DFT results

[r2SCAN+rVV10 on rescaled r2SCAN geometries] Mo3Si in Pm-3n, interstitial Ar, under 1 bar of Ar, if no compound forms (remark: not checked against measurements; the small cell strains the interstitial, raising its energy): log₁₀ ceq (dissolved Ar atoms per host atom, T = 100 °C) = -193.4, log₁₀ ceq (dissolved Ar atoms per host atom, T = 400 °C) = -110.4, log₁₀ ceq (dissolved Ar atoms per host atom, T = 800 °C) = -71.9
[PBEsol on rescaled r2SCAN geometries] TiSi (titanium monosilicide) in Pnma, Ar in an interstitial position (Arᵢ), at 1 bar Ar, assuming no compound formation (remark: not checked against measurements; the small cell strains the interstitial, raising its energy): log₁₀ ceq (dissolved Ar atoms per host atom, T = 100 °C) = -140.2, log₁₀ ceq (dissolved Ar atoms per host atom, T = 400 °C) = -81.0, log₁₀ ceq (dissolved Ar atoms per host atom, T = 800 °C) = -53.5
[r²SCAN] AlTiN₂ in I4₁/amd, Ar in an interstitial position (Arᵢ), Ar displaces one N atom and takes its lattice site, in equilibrium with Ar at 1 bar, neglecting compound formation (remark: not checked against measurements; the small cell strains the interstitial, raising its energy): log₁₀ ceq (dissolved Ar atoms per host atom, T = 100 °C) = -200.1, log₁₀ ceq (dissolved Ar atoms per host atom, T = 400 °C) = -114.1, log₁₀ ceq (dissolved Ar atoms per host atom, T = 800 °C) = -74.2
[r²SCAN] TaC (tantalum carbide) in Fm-3m, Ar in an interstitial position (Arᵢ), Ar displaces one C atom and takes its lattice site, in equilibrium with Ar at 1 bar, neglecting compound formation (remark: not checked against measurements; the small cell strains the interstitial, raising its energy): log₁₀ ceq (dissolved Ar atoms per host atom, T = 100 °C) = -198.2, log₁₀ ceq (dissolved Ar atoms per host atom, T = 400 °C) = -112.5, log₁₀ ceq (dissolved Ar atoms per host atom, T = 800 °C) = -72.8